Computed values

We ran DFT (PBEsol) on the (110) face of NiCuAl$_{2}$ [P4/mmm, #123] (film thickness 6.2 Å) (remark: doubtful: it includes the strain energy of another functional's geometry) and found that its surface formation energy is 1.55 J/m2.